Crystal; Symmetry; System; Theory; Remark; Result
wurtzite ZnO; P63mc; Na on Zn's site next to S on O's site, charge 0, spin 1/2, about C3v symmetry, nucleus: S with 3 Zn at 2.28 Å and 1 Na at 2.60 Å, part of the defect and with the most spin; HSE; this charge is never the stable one; "quadrupole coupling eQVzz/h of ³³S -35.1 MHz; field-gradient asymmetry η 0.00; net spin on the atom (in its Voronoi cell) 0.648 electrons; net s spin on the atom (in its PAW sphere) 0.012 electrons; net p spin on the atom (in its PAW sphere) 0.413 electrons"
hexagonal GaN; -; complex formed by a N vacancy defect and substitutional S on the N site (Vac_N–S_N), charge +1, spin 1/2, about C1 symmetry, nucleus: S with 4 Ga at 2.26 to 2.34 Å, part of the defect, 3.61 Å from the atom with the most spin; r2SCAN on HSE06 geometries; -; "quadrupole coupling eQVzz/h of ³³S -3.35 MHz; net spin on the atom (in its Voronoi cell) -0.001 electrons"